DFT results

Task: estimate the DFT-r2SCAN result for the (10-11) surface of YTi6Sn4 (R-3m) (9.6 Å film).
Answer: work function 3.85 eV

Task: estimate the rMS-RPBEl result for the (010) surface plane of orthorhombic WP (slab thickness = 6.5 Å).
Answer: work function 4.41 eV